compound, space group, system, functional, remark, result
Zn3CdSSe2Te, #6, -, PET-OMAD-S (machine-learned potential), -, transverse wave speed cT in a polycrystalline solid 2.057 km/s; elastic Debye temperature θD 236.8 K
Co4InSe8, #216, "neutral In-on-Co antisite (InCo), supercell size: 26 atoms, reference: pure elements", LDA, doubtful: it includes the strain energy of another functional's geometry, defect formation enthalpy ΔHf -0.24 eV
NaBaHgBi (110) surface, #216, 14.1 Å thick film, HSE06, -, VBM depth below vacuum 3.56 eV
Rb2PdSe2 (100) surface, #71, 7.6 Å thick film, LDA, -, electron affinity χ 2.35 eV